Computed values

With DD-r2SCAN, we obtain for Si on Ga's site next to Zn on Ga's site in β-Ga2O3 (C2/m) (in its lowest form at each charge) (remark: the supercell may bias an open shell's anisotropy; not checked against measurements) a minimum principal component of the elastic dipole tensor, charge state +1, Fermi level at the valence band maximum (positive for expansion) of -3.3 eV, an elastic dipole tensor, middle principal component, q = +1, EF at VBM, positive if the defect expands the lattice of -0.9 eV and a maximum principal elastic dipole, charge +1, EF − E_VBM = 0 (positive for expansion) of 1.6 eV.

Calculations on aniline adsorbed on hydroxylated α-Al2O3(0001), with 5.1 terminal OH and 5.1 bridging OH per nm² (molecular adsorption, coverage 0.73 nm⁻²) with ωB97M-V//r2SCAN+rVV10 (remark: not checked against measurements; at best metastable, as a reacted form is lower in r2SCAN+rVV10; a bond of the surface opens) yield an adsorbate binding energy Eb (more negative = stronger binding) of -1.27 eV.

Calculations on Be on C's site next to S on C's site in C (Fd-3m) (charge -1, spin 1/2, about Cs symmetry, nucleus: C with 4 C at 1.53 to 1.56 Å, 2.48 Å from the atom with the most spin, mean of 2 alike) with r2SCAN on HSE06 geometries (remark: in a test radical the isotropic part was over 25% off the all-electron value) yield an isotropic ¹³C hyperfine coupling constant of 45.4 MHz and an anisotropic ¹³C HFC A_aniso (A∥ = A_iso + 2A_aniso) of 0.68 MHz.

With r2SCAN-D4//ωB97X-D3(BJ), we obtain for the gas-phase ligand-exchange reaction W(CH3)6 + Zn(C2H5)2 → W(C2H5)(CH3)5 + Zn(C2H5)(CH3) (remark: not checked against measurements) an enthalpy of the singlet transition state for step 1 of 2 relative to the separated reactants at 298 K of 1.4 kJ/mol.

With r2SCAN with a full core hole, we obtain for an O atom (neighbours Ga at 1.86 Å (which has 4 O), Ga at 1.91 Å (5 O), In at 2.14 Å (6 O); 3.73 Å from the defect) at an O vacancy (charge +2; the missing O was bonded to 1 In and 2 Ga; nearest metals Ga at 2.5 Å, In at 2.7 Å, In at 3.4 Å, Ga at 3.6 Å and Ga at 3.7 Å) in amorphous indium-gallium oxide (1:5 In:Ga) (remark: such values missed their lab check; a learned potential made the glass; includes a lasting rearrangement of the glass) a chemical shift of the O K absorption edge onset vs. the same atom with the defect absent of -0.79 eV and a defect-induced shift of the same atom's O K-edge absorption centroid of 0.00 eV.

With transition-state theory on r2SCAN+rVV10, we obtain for a single Mo adatom at a close-packed step of Ag(100) (remark: this method missed its lab check on barriers; the adatom is metastable, as it's lower once it enters or rearranges the surface) a periphery-diffusion hopping rate per path along the foot of the step at 25 °C of 2.6e+07 s⁻¹, a periphery-diffusion hopping rate per path along the foot of the step at 100 °C of 2.6e+08 s⁻¹, a periphery-diffusion hopping rate per path along the foot of the step at 250 °C of 3.6e+09 s⁻¹ and a periphery-diffusion hopping rate per path along the foot of the step at 400 °C of 1.5e+10 s⁻¹.

Calculations on Au_Ge in rutile GeO2 (P42/mnm) (charge -1, spin 1, about D2h symmetry, nucleus: O with 3 Ge at 1.85 to 1.90 Å, 4.39 Å from the atom with the most spin, mean of 2 alike) with HSE06 yield a smallest-magnitude principal value of the ¹⁷O hyperfine tensor of -8.67 MHz, an intermediate-magnitude principal value of the ¹⁷O hyperfine tensor of -8.70 MHz, a principal component of A(¹⁷O) with the largest absolute value of -11.9 MHz and a core-polarization contribution to the ¹⁷O isotropic hyperfine coupling constant of 0.58 MHz.

Calculations on the reaction Rh(CH2CHCHCH2)* → Rh(CH2CHCHCH)* + H* on Rh(100) with r2SCAN+rVV10//rev-vdW-DF2 (remark: the same calculation in rev-vdW-DF2 missed its lab check) yield an Ea from the adsorbed reactant of 0.42 eV.